Computed values

Formula, Case, Functional, Remark, Isotropic part of the ¹³⁹La hyperfine tensor [MHz], Axial component T of the ¹³⁹La A-tensor (A∥ = a_iso + 2T) [MHz]
A-La₂O₃, "Si_La-N_O complex, charge +3, spin 1/2, on the O site with 4 La at a mean 2.39 Å, about C1 symmetry, nucleus: La with 7 O at 2.30 to 2.86 Å, 3.63 Å from the atom with the most spin", PBEsol on HSE06 geometries, the isotropic part lacks core polarization, 9.62, 4.44